We ran DFT-r2SCAN on damiaoite (In2Pt) and found that its phonon energy at 50% accumulation of the 77 K electrical resistivity is 11 meV. We ran DFT-r2SCAN on Sn2Zr3ScC2 (P3m1) and found that its phonon energy at 50% accumulation of the 77 K electrical resistivity is 12 meV. We ran DFT-r2SCAN on Zr5Sb3As (P63/mcm) and found that its phonon energy at 50% accumulation of the 77 K electrical resistivity is 13 meV. When CuYSi (P63/mmc) is calculated with DFT-r2SCAN, the phonon energy at 50% accumulation of the 77 K electrical resistivity is 17 meV. We ran DFT-r2SCAN on AlCu4Ca (Cmmm) and found that its phonon energy at 50% accumulation of the 77 K electrical resistivity is 14 meV. When Zr3GeN (Cmcm) is calculated with DFT-r2SCAN, the phonon energy at 50% accumulation of the 77 K electrical resistivity is 19 meV. We ran DFT-r2SCAN on PrCu4Al8 (I4/mmm) and found that its phonon energy at 50% accumulation of the 77 K electrical resistivity is 16 meV. When MgSc2Ge2 (P4/mbm) is calculated with DFT-r2SCAN, the phonon energy at 50% accumulation of the 77 K electrical resistivity is 19 meV.